Simulation summary

With PET-OMat-S (machine-learned potential), we obtain for Y$_{3}$Cd$_{4}$Al$_{2}$ (C2/m) a formation enthalpy of -0.39 eV atom⁻¹.
Calculations on Y2MnCo3 (R-3m) with MS2 (remark: doubtful) yield a formation enthalpy of -0.15 eV atom⁻¹.
With GGA-PBEsol, we obtain for PdNiCuIn (Pmmm) a formation enthalpy of -0.23 eV atom⁻¹.
Calculations on Sc2CO (R-3m) with r²SCAN yield a formation enthalpy of -2.06 eV atom⁻¹.
With DFT-LDA, we obtain for RbIBr$_{6}$ (R$\bar{3}$m) (remark: doubtful: it includes the strain energy of another functional's geometry) a formation enthalpy of -0.82 eV atom⁻¹.
With GGA-PBEsol, we obtain for RuPd$_{3}$Ge$_{4}$ (Pm) a formation enthalpy of -0.46 eV atom⁻¹.
With r2SCAN+D4, we obtain for Al$_{4}$NAs$_{3}$ (Amm2) a formation enthalpy of -0.59 eV atom⁻¹.
Calculations on Co$_{2}$AgNi$_{2}$Al$_{5}$ (Amm2) with MS1 (remark: doubtful: it includes the strain energy of another functional's geometry) yield a formation enthalpy of -0.54 eV atom⁻¹.
With PET-OMat-S (machine-learned potential), we obtain for La$_{2}$PdPtGe$_{2}$N$_{2}$ (P$\bar{4}$m2) a formation enthalpy of -0.97 eV atom⁻¹.
Calculations on InSiGe$_{2}$C$_{3}$N (Pm) with PET-MAD-S 1.6+D3(BJ) (machine-learned potential) yield a formation enthalpy of 0.11 eV atom⁻¹.
With r2SCAN+D3(BJ), we obtain for C18H12N2O2 (P-1) a formation enthalpy of -0.16 eV atom⁻¹.
With SevenNet-l3i5 (machine-learned potential), we obtain for lead(IV) oxide (PbO$_{2}$) (I4$_{1}$/amd) a formation enthalpy of -0.77 eV atom⁻¹. In experiments on PbO2 (β, P42/mnm), the formation enthalpy is -276.7 kJ/mol, or -0.9559 eV/atom (298 K).